Computed values

PET-OMAD-S (machine-learned potential) run on Lu12AsPS8 (Amm2) finished: formation energy = -1.6 eV/atom
SevenNet-l3i5+D3(BJ) (machine-learned potential) run on KC2N5H4O6 (No. 1) (remark: doubtful: it relaxed to a cell whose proportions differ from the given one's by over 8%) finished: formation energy = -0.6 eV/atom
r²SCAN run on Ti2IrGe2 (No. 128) finished: formation energy = -0.7 eV/atom
r²SCAN run on K2PbSSe (No. 11) finished: hole mass (harmonic mean over directions) = 0.888 m_e
r²SCAN+D3(BJ) run on InSbSe3 (No. 156), isolated sheet, 3-layer finished: cleavage energy = 0.4 J/m2
r²SCAN run on PtMn (No. 123), Ni atom occupying a Mn lattice site (NiMn), 1 out of 16 finished: substitution energy = 1.2 eV
PET-OMat-S (machine-learned potential) run on Hf5MoFe4 (No. 123) finished: shear modulus (Hill average) = 72.95 GPa, Young's modulus (Hill average) = 191.0 GPa, elastic constant C11 = 298.0 GPa, elastic constant C12 = 110.4 GPa, elastic constant C13 = 96.79 GPa, elastic constant C33 = 299.1 GPa
sX-LDA run on HfS2, Ti substituting for Hf in a sheet, 6.25% Ti finished: ionization potential = 6.8 eV